Computed values

Within PBEsol, F at the coincidence interface of Ru(0001) with O-terminated α-quartz SiO2(0001) (one solute atom per 0.82 nm², matched at 13:4 surface cells, rotated by 13.9°, SiO2 strained by -0.9% and -0.9%) (remark: the same calculation in r2SCAN missed its lab check; an idealized interface, with no sites tried inside the SiO2; a lower, rearranged form isn't counted; may depend strongly on the coverage; the fracture surfaces are metastable; the bare oxygen-rich face may have a lower form) is found to have a change in ideal work of separation per segregant atom, Rice-Wang thermodynamic model, segregant on the Ru fracture surface (negative if embrittling) of -1.05 eV. Hf at the coincidence interface of Cu(111) with Ta-terminated trigonal Ta2N(0001) (one solute atom per 0.72 nm², matched at 13:9 surface cells, rotated by 13.9°, Ta2N strained by -1.2% and -1.2%) was studied in RPBE (remark: the same calculation in r2SCAN missed its lab check; an idealized interface, with no sites tried inside the Ta2N; the conductor would break within itself first), where its change in ideal work of separation per segregant atom, Rice-Wang thermodynamic model, segregant on the Cu fracture surface (negative if embrittling) equals 0.16 eV. Within PBEsol, the Ag atom at the [1-100]-axis symmetric tilt grain boundary on the (11-23) plane of hcp Ru (1 solute atom per 0.83 nm²) (remark: only its sign in r2SCAN was checked against measurements) is found to have a change in ideal work of separation per segregant atom, Rice-Wang thermodynamic model, segregant at its most favourable site on either fracture surface (negative if embrittling) of -1.37 eV. W replacing Si at the Σ5 (310) symmetric tilt boundary about [001] in fluorite-structured CoSi2 (1 solute atom per 0.89 nm²) was studied in r2SCAN (remark: not checked against measurements; the fracture surfaces are metastable; the host has moments that may be an artifact), where its change in ideal work of separation per segregant atom, Rice-Wang thermodynamic model, segregant at its most favourable site on either fracture surface (negative if embrittling) equals -1.08 eV, its Δ(2γ_int), solute at its most stable site on either fracture surface equals -0.19 J m-2 and its E(solute at its most stable site on either fracture surface) − E(solute substituted in bulk CoSi2) equals -1.73 eV. Sn at the Σ11 (113)[1-10] symmetric tilt grain boundary in bcc Mo (1 solute atom per 0.99 nm²) was studied in r2SCAN (remark: only its sign was checked against measurements), where its change in ideal work of separation per segregant atom, Rice-Wang thermodynamic model, segregant at its most favourable site on either fracture surface (negative if embrittling) equals -1.54 eV and its Δ(2γ_int), solute at its most stable site on either fracture surface equals -0.25 J m-2. the Ru(0001)/Ti(0001) coincidence interface with a solute Sn atom (1 solute per 1.01 nm², 16:13 surface unit cell match, twist angle 13.9°, Ti strain 2.2% and 2.2%) was studied in PBEsol (remark: the same calculation in r2SCAN missed its lab check; an idealized interface, with no sites tried inside the Ti; the conductor would break within itself first), where its change in ideal work of separation per segregant atom, Rice-Wang thermodynamic model, segregant on the Ru fracture surface (negative if embrittling) equals -1.87 eV. F at the Σ17 (410) symmetric tilt grain boundary ([001] tilt axis) in fcc Cu (1 solute atom per 0.79 nm²) was studied in r2SCAN (remark: only its sign was checked against measurements), where its change in ideal work of separation per segregant atom, Rice-Wang thermodynamic model, segregant at its most favourable site on either fracture surface (negative if embrittling) equals -1.61 eV and its Δ(2γ_int), solute at its most stable site on either fracture surface equals -0.33 J m-2. tungsten at the coherent interface between Rh(111) and Ru(0001) (1 solute per 0.75 nm², 1:1 surface unit cell match, twist angle 0°, Ru strain -0.6% and -0.6%) was studied in PBEsol (remark: the same calculation in r2SCAN missed its lab check; an idealized interface, with no sites tried inside the Ru; the conductor would break within itself first), where its change in ideal work of separation per segregant atom, Rice-Wang thermodynamic model, segregant on the Rh fracture surface (negative if embrittling) equals -0.50 eV.